DFT results

MnTi3Sn2(PO4)6 (space group R3) by r2SCAN+U shifted to the HSE06 gap → photon energy hν at the 1 per micron onset of direct absorption 2.94 eV, theoretical absorption onset energy minus bandgap 0.04 eV, photon energy hν at the 10 per micron onset of direct absorption 3.50 eV, linear absorption coefficient (direct transitions, 589 nm) 0.00 per μm, ideal solar conversion efficiency of a 0.5 micron thick PV cell without phonon-assisted absorption 2.9 %
NaBi3O2(AsO4)2 (space group P1) by r2SCAN shifted to the HSE06 gap → photon energy hν at the 1 per micron onset of direct absorption 4.48 eV, theoretical absorption onset energy minus bandgap 0.45 eV, photon energy hν at the 10 per micron onset of direct absorption 5.01 eV, linear absorption coefficient (direct transitions, 589 nm) 0.00 per μm, ideal solar conversion efficiency of a 0.5 micron thick PV cell without phonon-assisted absorption 0.0 %
Ni(BF4)2 (space group C2/c) by r2SCAN+U+rVV10 shifted to the HSE06 gap → photon energy hν at the 1 per micron onset of direct absorption 6.49 eV, theoretical absorption onset energy minus bandgap 0.03 eV, photon energy hν at the 10 per micron onset of direct absorption 7.30 eV, linear absorption coefficient (direct transitions, 589 nm) 0.00 per μm, ideal solar conversion efficiency of a 0.5 micron thick PV cell without phonon-assisted absorption 0.0 %
ZnInF5 (space group C2/c) by r2SCAN shifted to the HSE06 gap → photon energy hν at the 1 per micron onset of direct absorption 6.61 eV, theoretical absorption onset energy minus bandgap 1.06 eV, photon energy hν at the 10 per micron onset of direct absorption 7.42 eV, linear absorption coefficient (direct transitions, 589 nm) 0.00 per μm, ideal solar conversion efficiency of a 0.5 micron thick PV cell without phonon-assisted absorption 0.0 %